Computed values

NbAs in No. 109, free-standing 4.12 nm thick (001) film, 28 atomic planes, top and bottom surfaces differ, upper one terminated by Nb; RPBE on rescaled r2SCAN geometries (remark: this method missed its lab check on elements' work functions); average work function of the top and bottom surfaces 4.26 eV
hydrogen interstitial defect in a-Sn-Zn-O, Sn/Zn = 1/2, 154-atom cell, configuration 4; r2SCAN + transition-state theory (remark: a learned potential made the glass; the activation energy is too high, to judge by measurements on In-Ga-Zn oxides); Ea from an Arrhenius fit of the defect diffusivity over 100–400 °C, charge state +1 1.01 eV; log10 D0 (cm²/s), q = +1, 100–400 °C -2.2
gaseous InCl(NH2)2, name: diamidochloroindium; G0W0@ωB97X-D3(BJ)//ωB97X-D3(BJ); electron binding energy of occupied level 1, numbered downward from the highest with degenerate levels taken together 9.7 eV
abstraction by O in the gas phase, Al(CH3CH(CH3)O)(CH3)2 + O → Al(CH3C(CH3)O)(CH3)2 + OH; transition-state theory with Eckart tunneling on PW6B95-D3(BJ)//ωB97X-D3(BJ) (remark: in ωB97M-V at 300 °C it's limited by collisions, so only an upper bound; overstated, as the saddle lies below the reactants; the pair may be trapped as a complex); log10 of the high-pressure-limit rate constant (cm³ molecule⁻¹ s⁻¹) at 100 °C -9.2; log10 of the high-pressure-limit rate constant (cm³ molecule⁻¹ s⁻¹) at 200 °C -9.2; log10 of the high-pressure-limit rate constant (cm³ molecule⁻¹ s⁻¹) at 300 °C -9.1; log10 of the high-pressure-limit rate constant (cm³ molecule⁻¹ s⁻¹) at 400 °C -9.1
perovskite (BaZrO3)_8 cell with La occupying 1 and Na occupying 1 of the Ba positions, stress-free P-4m2 cell, most stable atomic arrangement found; DFT (PBEsol) (remark: not checked against measurements); lowest zone-center optical phonon frequency of the 40-atom cell without LO-TO splitting 49 cm⁻¹; maximum zone-center optical frequency ω_max for the 40-atom cell excluding LO-TO splitting 782 cm⁻¹
reaction Rh(Cp)* → Rh(cyclo[CCHCHCHCH])* + H* on Si-terminated MnP-type RhSi(011) (axes b < a < c) precovered with 15.2 Si per nm², lateral cell area: 1.58 nm²; optB88-vdW//rev-vdW-DF2 (remark: the same calculation in rev-vdW-DF2 missed its lab check on clean surfaces' barriers; the surface itself rearranges); Ea from the adsorbed reactant 1.42 eV
the aqueous cleavage of the Si-N bond of Si(OH)3-NHSiH3 (a cluster model of silicon nitride) by H3PO4 with H3O⁺, 3 further explicit waters, etchant at 1 mol/L, its parts already together, associative path; LC-ωPBE-D3(BJ)/SMD//B3LYP-D4 (remark: this method missed its lab check; the change with temperature is unreliable; ωB97M-V's Si-N barriers are far below those from measured etch rates); log₁₀(k_TST/s⁻¹) per bond (80 °C, [preassociated etchant] = 1 M) 5.1; log₁₀(k_TST/s⁻¹) per bond (160 °C, [preassociated etchant] = 1 M) 4.4
Co monomer on Ta(110) with a quarter of the first-layer atoms replaced by Sb; r2SCAN+rVV10 (remark: functionals disagree on its spin; the added element's arrangement is assumed); closest Ta separation at the diffusion saddle point (lowest-barrier hop) 2.34 Å; elevation above the unadsorbed surface's outermost atom at the activated state of the easiest hop 1.22 Å; Bader charge at the saddle point of the lowest-barrier hop -0.33 e; abs(ms) of the adatom from Hirshfeld partitioning, saddle point of the lowest-barrier hop 1.70 μB
Ti2N in P42/mnm, B migration by the interstitial mechanism; r2SCAN meta-GGA (remark: not checked against measurements); diffusion barrier along [001] without ZPE correction 0.53 eV; zero-point-corrected activation energy for migration in the [001] direction 0.50 eV
gaseous SnFI2, name: fluorodiiodotin; binary-encounter-Bethe (BEB) theory on G0W0 levels//ωB97X-D3(BJ) (remark: not checked against measurements); total ionisation cross section σ_ion for 10 eV electrons 0.101 Å²; total ionisation cross section σ_ion for 12 eV electrons 1.49 Å²; total ionisation cross section σ_ion for 15 eV electrons 4.25 Å²; total ionisation cross section σ_ion for 20 eV electrons 8.08 Å²; total ionisation cross section σ_ion for 30 eV electrons 12.6 Å²; total ionisation cross section σ_ion for 50 eV electrons 15.3 Å²
amorphous InGaZnO_x (In/Ga/Zn molar ratio 1/3/2), mean spectrum of 64 random O atoms, non-defective, convolved with a 1 eV broadening function, energies calibrated using the peak observed for ZnO; r2SCAN with a full core hole (remark: such values missed their lab check; a learned potential made the glass); photon energy at which the O K-edge absorption cross section first reaches 0.25 Mb 532.33 eV; normalized first moment of the O K-edge XAS spectrum over 528–548 eV 538.68 eV; oxygen K-shell absorption peak energy Ep (only peak) 534.7 eV
amorphous Al2SiO5, reaction Al-O + HBr → Al-Br + H-O of one molecule with one Al-O bond, mean over 3 typical bonds; r2SCAN on r2SCAN+rVV10 geometries (remark: the same calculation in r2SCAN+rVV10 missed its lab check on reaction energies; a learned potential made the glass; the search is unsure in glasses with a metal; many such bonds gave no path; at some sites the attacked bond doesn't fully break; at some sites the search may have missed a lower form); reaction energy ΔE referenced to the isolated molecule and the bare glass, negative if favorable 1.62 eV